DFT results

When F in an interstitial site at the commensurate RuAl(110)/3C-SiC(111) interface with Si termination on the SiC side (one solute atom per 1.64 nm², matched at 13:20 surface cells, rotated by 16.1°, SiC strained by 0.8% and -1.3%) is calculated with r2SCAN (remark: not checked against measurements; an idealized interface, with no sites tried inside the SiC; the host has moments that may be an artifact), the free-surface segregation energy from an interstitial site in bulk RuAl (negative if bound) (solute on the RuAl fracture surface) is -4.42 eV.
When N_i at the RuAl(110)/Ti(0001) CSL interface (one solute atom per 1.26 nm², matched at 10:18 surface cells, rotated by 5.3°, Ti strained by -2.2% and -4.2%) is calculated with r2SCAN (remark: not checked against measurements; an idealized interface, with no sites tried inside the Ti; the conductor would break within itself first), the free-surface segregation energy from an interstitial site in bulk RuAl (negative if bound) (solute on the RuAl fracture surface) is -1.39 eV.
We ran r2SCAN on boron interstitial at the coincident-site interface joining RuAl(110) to the Ti-terminated TiN(111) face (one solute atom per 1.64 nm², matched at 13:21 surface cells, rotated by 11.3°, TiN strained by 1.7% and -1.2%) (remark: not checked against measurements; an idealized interface, with no sites tried inside the TiN; the conductor would break within itself first) and found that its free-surface segregation energy from an interstitial site in bulk RuAl (negative if bound) (solute on the RuAl fracture surface) is -1.12 eV.
We ran r2SCAN on interstitial C at the coincidence interface of RuAl(110) with Ta-terminated WC-type TaN(0001) (one solute atom per 1.51 nm², matched at 6:10 surface cells, rotated by 24.7°, TaN strained by 1.6% and -0.5%) (remark: not checked against measurements; an idealized interface, with no sites tried inside the TaN; a lower, rearranged form isn't counted; the host has moments that may be an artifact; the conductor would break within itself first) and found that its free-surface segregation energy from an interstitial site in bulk RuAl (negative if bound) (solute on the TaN fracture surface) is -1.75 eV.